DFT results

LC-ωPBE predicts that C substituting for N (next to 3 Al and 1 Ga) in In2Ga3Al2N7 in Cm (1 in 21) (remark: doubtful) has a calculated maximum gap around the Fermi energy of 6.264 eV.
DFT-LDA gives orthorhombic GeSi₃C₃Sn(010) surface in Amm2 (17.2 Å thick film) (remark: doubtful) a N(E) within ~0.2 eV of E_F of 0.222 states/eV per atom.
HSE06 hybrid DFT predicts that a (001) film of Co5Ni2 (about 11 Å thick ({210} on the underlying cubic axes), with Ru for the outermost Co) (remark: doubtful: the run may have ended in a false, metastable or unconverged electronic or spin state) has a work function φ of 4.00 eV.
BLYP predicts that neutral Pd on the In site (Pd_In) in trigonal Mg₃Pd₄In₂ in P3̄m1 (36-atom cell, μ_i = μ_i(pure element)) (remark: doubtful: it includes the strain energy of another functional's geometry) has an E_f of -0.47 eV.
HSE12s predicts that a neutral vacancy on the Co sublattice (V_Co) in rhombohedral CoCuO₃ in R3̄ (cell size N_atoms = 40) has a net μ_spin per cell of 19 μB and a maximum spin magnetic moment on a single atom of 1.157 μB.
DFT-LDA predicts that the (11-20) surface of LaIrAl2 in R3m (6.5 Å film) (remark: doubtful: it includes the strain energy of another functional's geometry) has a surface energy σ of 1.45 J/m2.
GGA-PBEsol predicts that PtPdV6Ge4 in Pm has an E_form of -0.32 eV per atom.
r2SCAN+SOC gives an Ag dopant on a Ta site (Ag_Ta) in 211 MAX phase Ta₂AlC (substitution level 1/16) a N(E) within ~0.4 eV of E_F of 0.307 states/eV per atom.
MACE-MPA-0 (machine-learned potential) gives Ge substituting for Ga (site 1 of 2) in GaAl3As4 in Cm (1 in 4) a substitution energy of 0.91 eV.
r2SCAN+rVV10 gives a 2D slab of ordered GeS₁.₅Se₀.₅ an electron affinity (EA) of 5.76 eV.
GGA-PBEsol predicts that orthorhombic NiPd₃Cu₂Sn₂ in Pmmm has a longitudinal acoustic velocity (polycrystalline average) of 4.655 km/s, a transverse elastic wave velocity in the polycrystal of 2.134 km/s and a Debye temperature from elastic constants of 293.2 K.
r2SCAN+SOC gives monoclinic Sc₆AsS₅ in C2/m a N(E) within ~0.4 eV of E_F of 0.492 states/eV per atom.
r2SCAN meta-GGA gives a neutral vacancy on the Pt sublattice (V_Pt) (site 3 of 4) in rhombohedral Pt₄CuAl₇ in R3m (48-atom cell, μ_i = μ_i(pure element)) an E_f of 3.57 eV.
r2SCAN meta-GGA gives tetragonal Ti₅IrGa₂(100) surface in I4/mmm (4.5 Å thick film) a work function φ of 4.58 eV.
HISS gives a 2D slab of trigonal Ac₂SiBr₂ in P3̄m1 (2-layer slab) an ionization energy of 5.06 eV.
r2SCAN meta-GGA gives a neutral vacancy on the Al sublattice (V_Al) in monoclinic Fr₂AlSb₂ in C2/c (30-atom cell, μ_i = μ_i(pure element)) (remark: doubtful: a reported test of magnetic order or of stability may not show what is said of it) an E_f of 0.74 eV.
HISS+SOC gives the (110) surface of CaYPt2 in P4/mmm (4.9 Å film) (remark: doubtful: it includes the strain energy of another functional's geometry) a surface energy σ of 0.91 J/m2.
HSE06 hybrid DFT predicts that a Sn dopant on an Y site (Sn_Y) in rhombohedral YInSe₂ in R3̄m (substitution level 1/7) (remark: doubtful: it includes the strain energy of another functional's geometry) has a substitution energy of 4.84 eV.
r2SCAN meta-GGA gives Ba3Pt7Ga2 in C2/m an E_form of -0.88 eV per atom.
DFT-LDA gives a neutral vacancy on the Pd sublattice (V_Pd) in rhombohedral BaIr₂PdGa₄ in R3̄m (cell size N_atoms = 32) a N(E) within ~0.4 eV of E_F of 0.406 states/eV per atom.
PET-MAD-S 1.6 (machine-learned potential) predicts that orthorhombic BaZnSn₂ in Cmcm has a volume of 29.1 Å^3/atom.
DFT-LDA predicts that a Zn dopant on a Cd site (Zn_Cd) in orthorhombic TlCdZrF₇ in Cmcm (substitution level 1/4) has a calculated maximum gap around the Fermi energy of 4.747 eV and a calculated E_LUMO − E_HOMO of 4.747 eV.
HSE06 hybrid DFT predicts that trigonal Sr₂TeBr₂ in P3̄m1 has a unit-cell parameter a of 4.696 Å, a unit-cell edge length c of 10.04 Å, a density of 4.007 g/cm^3, an average nearest-neighbor distance of 3.133 Å and a shortest nearest-neighbor distance of 3.080 Å.
r2SCAN+D3(BJ) predicts that a neutral vacancy on the Sb sublattice (V_Sb) (3-fold site) in rhombohedral Sb₄Se₃ in R3̄m (28-atom cell, Sb-rich growth conditions) has an E_f of 1.83 eV.
r2SCAN meta-GGA gives a Ni dopant on an Au site (Ni_Au) in tetragonal Mg₂Pd₉Au in P4/mmm (substitution level 1/4) a N(E) within ~0.4 eV of E_F of 0.827 states/eV per atom, a spin polarization ratio near the Fermi energy of -8.28 % and a maximum spin magnetic moment on a single atom of 1.161 μB.
HSE06 hybrid DFT gives a Pb dopant on a Ta site (Pb_Ta) (site 2 of 5) in orthorhombic Ta₁₁Nb in Cmmm (3.03% Pb-doped) a N(E) within ~0.4 eV of E_F of 0.905 states/eV per atom.
DFT-LDA gives a Fe dopant on a Co site (Fe_Co) in tetragonal U₂Co₂Al in P4/mbm (substitution level 1/12) (remark: doubtful: it includes the strain energy of another functional's geometry) a substitution energy of -0.14 eV.
MACE-MPA-0 (machine-learned potential) predicts that a neutral Pd-on-Ag antisite in CaPd2Ag4 in I4/mmm (28-atom cell, from the pure elements) has an E_f of -0.26 eV.
AM05 gives tetragonal CuGa₃As₂Te₂ in P4̄m2 a calculated E_LUMO − E_HOMO of 0.000 eV.
HSE06 hybrid DFT predicts that monoclinic Co₂PtNi₂(001) surface in C2/m (8.1 Å thick film) (remark: doubtful: the run may have ended in a false, metastable or unconverged electronic or spin state) has a magnetic moment of 1.36 μB/atom.
GGA-PBEsol predicts that an As dopant on a Si site (As_Si) (site 1 of 2) in orthorhombic CaLaAgSi₃ in Fmmm (substitution level 1/12) has a substitution energy of -0.10 eV.
GGA-PBEsol predicts that tetragonal Np₂Rh₂In(100) surface in P4/mbm (11.2 Å thick film) has a calculated bandgap energy of 0.00 eV.